- gallium antimonide (F4̄3m), Se substituting for Sb at the (111) coherent twin boundary, rotational twin, defect charge q = +1: r²SCAN (remark: not checked against measurements) dopant segregation energy at the site closest to the fault plane, taken from the side of the polar fault with the lower dopant energy, negative values meaning segregation is favored -0.014 eV
- Al (Fm-3m), Ta on Al's site at the top of the slip by 1/6[11-2] on (111): r²SCAN (remark: not checked against measurements; the reference site may not be converged) E_seg at the site nearest the fault plane, negative for binding -0.036 eV, Δγ per 1% of sites (dilute random solution estimate) -1.2 mJ/m²
- niobium (Im3̄m), substitutional Ta on the Nb site at the maximum of the generalized stacking fault energy (GSFE) curve for 1/2[11̄1] slip on the (110) plane: RPBE on r2SCAN geometries (remark: not checked against measurements) E_seg at the site nearest the fault plane, negative for binding 0.017 eV, E_seg at the most stable site near the fault, negative for binding -0.005 eV
- scandium trialuminide (Pm3̄m), Ni substituting for Al at the (111) antiphase boundary, R = 1/2[11̄0]: PBEsol on rescaled r2SCAN geometries (VASP) (remark: not checked against measurements) E_seg at the site nearest the fault plane, negative for binding 0.277 eV, E_seg at the most stable site near the fault, negative for binding 0.127 eV
- ruthenium (P6₃/mmc), substitutional Rh on the Ru site at the maximum of the generalized stacking fault energy (GSFE) curve for 1/3[1̄21̄0] slip on the (101̄0) plane: RPBE on r2SCAN geometries (remark: not checked against measurements; the reference site may not be converged) E_seg at the site nearest the fault plane, negative for binding -0.115 eV
- Co/Si-terminated CoSi(100) with one Si atom in the outermost plane replaced by Nb: rev-vdW-DF2 (remark: this method missed its lab check on pure metals) E_segr from a like site at 4.4 Å depth to this site (negative if exothermic) -0.35 eV
- As_Rh in RhSi(011) (structure type MnP, Si termination, depth 0.8 Å), off-site relaxation of As, indices for a cell with b < a < c: rev-vdW-DF2 (remark: this method missed its lab check on pure metals; metastable, as the impurity lies lower away from the site; reference state: a whole plane shifted sideways, so it may depend on the slab's size) E_segr from a like site at 3.3 Å depth to this site (negative if exothermic) -1.21 eV
- GaN (P63mc), Mn on Ga's site at the I1 stacking fault on (0001), charge -1: HSE06 on r2SCAN geometries (remark: not checked against measurements) dopant segregation energy at the site closest to the fault plane, taken from the side of the polar fault with the lower dopant energy, negative values meaning segregation is favored 0.062 eV, minimum segregation energy over sites near the planar fault, for the side of the polar fault on which the defect has the lower energy, negative if bound to the fault 0.007 eV
- boron nitride (F4̄3m), interstitial He atom at an intrinsic stacking fault (ISF) on (111), charge state 0: PBEsol on r2SCAN geometries (remark: not checked against measurements) segregation energy at the lowest-energy site in the fault (negative = bound) -0.720 eV
- Cl in place of one Al atom 2.9 Å below the Al-terminated NiAl(100) surface: RPBE on rescaled rev-vdW-DF2 geometries (remark: the same calculation in rev-vdW-DF2 missed its lab check on pure metals; run without spin, though it may be magnetic) E_segr from a like site at 5.7 Å depth to this site (negative if exothermic) -0.49 eV
- gold (Fm3̄m), substitutional Os on the Au site at the maximum of the generalized stacking fault energy (GSFE) curve for 1/6[112̄] slip on the (111) plane: RPBE on r2SCAN geometries (remark: not checked against measurements; this method finds another magnetic state) E_seg at the site nearest the fault plane, negative for binding 0.145 eV, E_seg at the most stable site near the fault, negative for binding 0.010 eV
- single O-for-Ni substitution 0.3 Å under the mixed Ni–Si termination of NiSi(111), off-site relaxation of O, indices for a cell with b < a < c: RPBE on rescaled rev-vdW-DF2 geometries (remark: the same calculation in rev-vdW-DF2 missed its lab check on pure metals; reference state: a whole plane shifted sideways, so it may depend on the slab's size) E_segr from a like site at 4.0 Å depth to this site (negative if exothermic) -1.94 eV